Simulation summary

formula	symmetry	method	volume [Å³ per atom]
Ga₂BAlN₃As	#6	BLYP	12.6